DFT results

With r2SCAN+rVV10, we obtain for FrKPo4 (P4/mmm, No. 123) a mean Bader charge (Fr) of 0.75 e, a mean Bader charge (K) of 0.79 e and a mean Bader charge (Po) of -0.38 e.
With r2SCAN+U, we obtain for CsUNb2O8 (P-3m1, No. 164) a mean Bader charge (Cs) of 0.91 e, a mean Bader charge (U) of 2.97 e, a mean Bader charge (Nb) of 2.70 e and a mean Bader charge (O) of -1.16 e.
With r2SCAN meta-GGA, we obtain for CrRhAs2 (Pmn21) a mean Bader charge (Cr) of 0.98 e, a mean Bader charge (Rh) of -0.20 e and a mean Bader charge (As) of -0.39 e.
Calculations on Ti2Pt3Ga (P2/m, No. 10) with r2SCAN meta-GGA yield a mean Bader charge (Ti) of 1.42 e, a mean Bader charge (Pt) of -1.21 e and a mean Bader charge (Ga) of 0.79 e.